When Y3Au2Ga [P4/mmm] (+1.5% uniaxial strain along [100]) is calculated with DFT-HSE06, the calculated E_gap is 0.00 eV.
We ran DFT-HSE06 on orthorhombic Ga2AlSbAs2 [C222] and found that its formation enthalpy is 0.01 eV per atom.
When orthorhombic Sc3Rh3FeCo2Cd3 [Imm2] is calculated with PET-OMat-S (machine-learned potential), the Hill-averaged shear modulus G_H is 35.41 GPa, the aggregate Young's modulus Y (VRH) is 96.77 GPa, the maximum zone-centre phonon frequency ω_max of the modelled cell is 221.6 1/cm, the formation energy referenced to the F-43m phases of ScRhFeCd and ScRhCoCd is -0.984 meV per atom, the VRH Poisson's ratio is 0.366 and the speed of sound (longitudinal, polycrystalline) is 4.545 km s⁻¹.
When tetragonal Cs2TeO4 [I4/mmm] is calculated with DFT-PBEsol (remark: doubtful: it relaxed to a cell whose proportions differ from the given one's by over 8%), the formation enthalpy is -1.33 eV per atom.
When HfPt5 [Cmmm] is calculated with MACE-MPA-0 (machine-learned potential), the Hill-averaged shear modulus G_H is 80.32 GPa, the aggregate Young's modulus Y (VRH) is 215.5 GPa, the VRH Poisson's ratio is 0.342, the speed of sound (longitudinal, polycrystalline) is 4.113 km s⁻¹, the polycrystalline transverse sound velocity is 2.017 km s⁻¹ and the Debye temperature (elastic) is 266.7 K.
We ran DFT-PBEsol on Ba2La2InGa3Al4 [I4mm] (on the lattice of Ba2Sr2InGa3Al4) and found that its minimum optical phonon frequency ω_min at the Γ point (imaginary modes negative) is 58.55 1/cm.
We ran DFT-PBEsol on tetragonal CuIn2AsS2 [I-4m2] (remark: without LO-TO splitting) and found that its highest optical phonon frequency at Γ is 302 1/cm.
When rhombohedral Ga2Al2BAs5 [R3m] is calculated with DFT-HSE06, the formation enthalpy is -0.32 eV per atom.
When monoclinic NaCrTiS4 [Cm] (under an applied pressure of 10 GPa) is calculated with DFT-HSE06, the distance from Cr to its farthest first-shell neighbor is 2.385 Å and the ΔV/V is -17.09 %.
When triclinic BaCu2SiS3Se [P1] is calculated with AM05 (remark: doubtful: it includes the strain energy of another functional's geometry), the formation enthalpy is -0.84 eV per atom.
When tetragonal AgMn2GaSe4 [I-42m] is calculated with PBE0 (remark: not the ground state), the magnetization M is 1.25 μ_B/atom.
When vacancy-ordered double perovskite Rb2TeBr6 is calculated with DFT-HSE06, the calculated direct band gap is 2.946 eV.
When hexagonal YPt [P6_3/mmc] is calculated with DFT-HSE06, the atomic volume is 23.5 Å^3/atom.
We ran DFT-r2SCAN on Zn2C [P63/mmc] (on the lattice of Al2C) and found that its nearest-neighbor distance averaged over all atoms is 2.081 Å and its avg. NN distance at the Zn site (3 neighbors) is 2.081 Å.
When monoclinic ordered MgS0.5Se0.25Te0.25 [Cm] is calculated with DFT-r2SCAN, the ρ_calc is 2.929 g cm⁻³, the nearest-neighbor distance averaged over all atoms is 2.519 Å, the cell parameter a is 15.38 Å, the b-axis length is 4.219 Å, the lattice parameter c is 7.273 Å and the cell angle beta (conventional cell) is 117.9 °.
We ran PET-MAD-S 1.6 (machine-learned potential) on PbHg2MgS4 [I-4] and found that its atomic volume is 27.3 Å^3/atom.